First-principles data

Calculations on niobium replacing hafnium (Nb_Hf) in baddeleyite-type HfO2 (charge +1, no free-carrier scattering, 1e20 defects/cm³, averaged over directions) with HSE06 (partly with r2SCAN force constants) + T-matrix and Boltzmann transport (remark: the same calculation in r2SCAN missed its lab check on dopants that give free carriers; the defect's scattering is probably a little low; the host's anharmonic force constants fit less well than usual) yield a lattice thermal conductivity κ_L at 200 K of 19.9 W/(m K), a lattice thermal conductivity κ_L at 400 K of 9.19 W/(m K) and a lattice thermal conductivity κ_L at 600 K of 6.19 W/(m K).

With r2SCAN with spin–orbit coupling, we obtain for SrPdGe3 [#107] (r2SCAN structure) a ρ₀λ product along a (constant mean free path approximation) of 13.7 ×10⁻¹⁶ Ω m², a ρλ along the c axis at constant λ of 20.8 ×10⁻¹⁶ Ω m² and a resistivity scaling figure of merit ρλ (constant-λ approximation, from orientation-averaged σ) of 15.5 ×10⁻¹⁶ Ω m².

With r2SCAN-D4//ωB97X-D3(BJ), we obtain for the gas-phase dissociative ionization e⁻ + TeCl(OiPr) → TeCl + OiPr⁺ (rearranged) + 2 e⁻ (remark: not checked against measurements) a thermodynamic threshold energy at 0 K of 7.85 eV.

Calculations on carbon replacing oxygen (C_O) in beta-Ga2O3 [#12] (on the O site with 3 Ga neighbours at a mean 1.91 Å, net spin 1 μB at charge +3 and 0 μB at charge +2, in a metastable form at charge +2) with hybrid DFT (HSE06) (remark: it has rearranged away from the named sites; one charge is never the lowest (negative U); the host also self-traps holes; such energies were too low in their lab check) yield an E_em^vert (h⁺ capture, initial q = +2) of 0.94 eV and a vertical valence-band-to-defect transition energy, initial charge +3 of 4.15 eV.

With r2SCAN+rVV10, we obtain for P42/nmc-phase HfO2 with 6.25% Gd and 6.25% Sc cation substitution, compensated by vacancies on 3.12% of the O sites (stress-free, one quasi-random Hf28Gd2Sc2O62 cell) (remark: the tetragonal cell is distorted, and is tetragonal only on average) an average Born effective charge of Gd of 4.02 e, an average Born effective charge of Hf of 5.18 e, an average Born effective charge of Sc of 3.88 e and an average Born effective charge of O of -2.60 e.

Calculations on a vacancy of O at the 180° domain wall on (11-20) in R3c LiNbO3 (the Y wall, charge +2, defect at (0.875, 0.25, 0.625) of the non-polar parent's rhombohedral cell, one defect per 82 Å² of wall) with PBEsol on r2SCAN+rVV10 geometries (remark: not checked against measurements; uncorrected for its images' field, which can attract the wall) yield a binding energy of the defect to the domain wall, positive for attraction of 0.112 eV and an absolute difference in defect energy between the two domains of 0.001 eV.

Calculations on beryllium replacing carbon (Be_C) in 3C-SiC [#216] (neutral, 2 unpaired electrons) with r2SCAN + T-matrix and Boltzmann transport (remark: this method missed its lab check; leaves out scattering by the defect's spin or reorientation; may not be converged in the phonon mesh; rough, as it's largely extrapolated to long waves) yield a lattice part of the thermal conductivity at 300 K with 1 × 10²¹ defects per cm³ of 59.1 W/(m K).

Calculations on a Ga atom (bonded to 4 O; 3.97 Å from the defect) at an O vacancy (charge 0; the missing O was bonded to 2 Ga and 1 Zn; nearest metals Ga at 2.1 Å, Ga at 2.4 Å, Zn at 2.6 Å, In at 3.6 Å and In at 3.6 Å) in amorphous InGaZnO4 with a low mass density of 4.75 g cm⁻³ with LAK on r2SCAN geometries (remark: such values missed their lab check; a learned potential made the glass) yield a C_Q(⁷¹Ga) of 26.0 MHz.

With harmonic transition-state theory on optB88-vdW//rev-vdW-DF2, we obtain for CH2NH_ads → CH2N_ads + H_ads on aluminum-terminated Al3Ta(110) (remark: the same calculation in rev-vdW-DF2 missed its lab check on barriers) a log10(k_1/s⁻¹), forward step, T = 200 °C of 1.3, a log10(k_1/s⁻¹), forward step, T = 300 °C of 3.5, a log10(k_1/s⁻¹), forward step, T = 400 °C of 5.0, a log10 of the reverse rate constant in s⁻¹ at 300 °C, per site at unit coverages of 3.2 and a log10 of the reaction probability per gas-surface collision at 300 °C of -1.1.

With hybrid DFT (HSE06), we obtain for interstitial ruthenium (Ru_i) in GeAsSe [#52] (with the pure elements as reservoirs) (remark: a lower state may be missing; the guest may have taken a host atom's site; a hybrid suits this metal reservoir poorly; not checked against measurements) a formation energy (charge -2, Fermi level at VBM) of 5.30 eV.

With transition-state theory on ωB97M-V//r2SCAN+rVV10, we obtain for the reaction O-H* + InMe3 → O-InMe2* + CH4 (InMe3 = trimethylindium) on amorphous Al2O3 film surface with an areal OH density of 7.2/nm² (1.11 nm² cell, gas at 10 Pa) (remark: r2SCAN+rVV10 missed its lab check on sticking probabilities; one patch of a glass that a learned potential made; the slab has a lower form; with estimated vibrations) a lg(k_rev/s⁻¹), T = 250 °C of -4.0 and a log10 of the fraction of impinging molecules that react at 250 °C of 0.0.

Calculations on the gas-phase reaction GaH2(OMe) → GaH2 + OMe with CCSD(T)//PBE0-D3(BJ) (remark: not checked against measurements) yield a bond strength as the dissociation enthalpy at T = 298 K of 402.8 kJ/mol.